Computed values

NH2* + O* → NH* + OH* step on C54-structured TiSi2(131) with Si/Ti termination, Miller indices referred to axes a < b < c by optB88-vdW//rev-vdW-DF2 (remark: the same calculation in rev-vdW-DF2 missed its lab check; a much lower path may exist) -> activation barrier from the separately adsorbed reactants 1.47 eV